Simulation summary

With transition-state theory on ωB97M-V//r2SCAN+rVV10, we obtain for the reaction Co(C5H5)* + H2 → CoH(C5H5)* + H* (with that H on an atom that held the fragment) on amorphous HfO2 with 6.7 OH per nm², carrying the product of O-H* + CoCp2 → O-Co(C5H5)* + CpH (1.19 nm² cell, gas at 10 Pa) (remark: not checked against measurements; one patch of a glass that a learned potential made; the precursor's own reaction is doubtful; the reference surface relaxed to a lower form; with estimated vibrations) a decadic logarithm of the rate coefficient in s⁻¹ for reaction out of the adsorbed state at 250 °C of 1.0.

With transition-state theory on ωB97M-V//r2SCAN+rVV10, we obtain for the reaction F* + Hf(MeCp)2Me(OMe) → Me* + Hf(MeCp)2F(OMe) (Hf(MeCp)2Me(OMe) = methoxo(methyl)bis(methylcyclopentadienyl)hafnium) on non-crystalline SiO2 with an areal fluorine density of 4.1 atoms nm⁻² (1.45 nm² surface unit cell, gas-phase pressure of 10 Pa) (remark: r2SCAN+rVV10 missed its lab check on sticking probabilities; a lower path may exist; one patch of a glass that a learned potential made; the adsorbed molecule has a nearly broken bond; the slab has a lower form; with estimated vibrations) a decadic logarithm of the rate coefficient in s⁻¹ for reaction out of the adsorbed state at 250 °C of 0.2.